BiLi₂Mg₂Sb (No. 99) by HSE06 hybrid DFT => volume per atom 24.6 Å^3/atom
BCaMg₂N₃ (No. 194) by SevenNet-0 (machine-learned potential) => volume per atom 14.4 Å^3/atom
CSn₂ (No. 225) by PBEsol+SOC => volume per atom 20.4 Å^3/atom
FeMn₄ (No. 87), pressure: 8 GPa by HSE06 hybrid DFT => volume per atom 14.6 Å^3/atom
Cl₂Pb₃S₂ (No. 12) by GGA-PBEsol => volume per atom 31.0 Å^3/atom
Al₃GaP₂Sb₂ (No. 6) by HSE06 hybrid DFT => volume per atom 24.5 Å^3/atom
Al₃As₂InP₂ (No. 115) by PET-OMAD-S (machine-learned potential) => volume per atom 22.8 Å^3/atom
Y6InAgZn4 (I4/mmm) by HSE06 hybrid DFT => volume per atom 23.9 Å^3/atom